Simulation summary

A neutral Ca-site vacancy (V_Ca) in InCa4Sb [P4/mmm] (24-atom cell, from the pure elements) was studied in r²SCAN, where its E_form equals 1.79 eV.

A Fe-for-W substitution (Fe_W) (site 1 of 2) in VMoW2Te8 [Pmm2] (1 in 4) was studied in r²SCAN+rVV10, where its density of states N(E) averaged over approximately EF ± 0.4 eV equals 0.293 states/eV per atom, its spin polarization P close to the Fermi level equals 14.30 %, its total magnetization of the cell equals 2.274 μB and its highest spin moment of any atom equals 2.394 μB.